Calculated properties

RbTaSe3 [Cmc21] by HSEsol => volume 28.4 Å³ per atom